Computed values

4H-silicon carbide, P_{Si}-S_{C} associate, ground-state configuration in each charge state / HSE06 (remark: the pair may not be bound; not checked against measurements) / CTL (+2/+1) referenced to the valence band edge, cell volume changed hydrostatically by -1.5%: 1.363 eV / CTL (+2/+1) referenced to the valence band edge, cell volume changed hydrostatically by +1.5%: 1.324 eV / defect level E(+2/+1) − Ev, (001) biaxial strain of -2%: 1.321 eV / defect level E(+2/+1) − Ev, (001) biaxial strain of +2%: 1.182 eV / ε(+2/+1) − E_VBM for the lowest-energy orientation under [100] uniaxial stress at -1% strain: 1.269 eV / ε(+2/+1) − E_VBM for the lowest-energy orientation under [100] uniaxial stress at +1% strain: 1.285 eV
monoclinic hafnium oxide, Mg_{Hf}-Y_{Hf} associate, ground-state configuration in each charge state / HSE06 (remark: the supercell may bias an open shell's anisotropy; its two charges lie on unlike sites or axes; not checked against measurements) / CTL (0/-1) referenced to the valence band edge, cell volume changed hydrostatically by -1.5%: 1.041 eV / CTL (0/-1) referenced to the valence band edge, cell volume changed hydrostatically by +1.5%: 1.049 eV / defect level E(0/-1) − Ev, (001) biaxial strain of -2%: 1.168 eV / defect level E(0/-1) − Ev, (001) biaxial strain of +2%: 0.946 eV / ε(0/-1) − E_VBM under [100] uniaxial stress at -1% strain: 1.095 eV / ε(0/-1) − E_VBM under [100] uniaxial stress at +1% strain: 0.973 eV